B3LYP-D4/C-PCM with no outer waters gives the aqueous species Ti(C6H4O2)2(OH)(H2O)⁻ (distorted octahedral, singlet, ligand bound by 4 phenolic O; ligand, in any protonation state: catecholate) a shortest bond length from Ti to the ligand's phenolic O of 1.933 Å, a longest bond length from Ti to the ligand's phenolic O of 1.990 Å, a d(Ti–OH) of 1.871 Å and a Ti–Ow bond distance of 2.175 Å.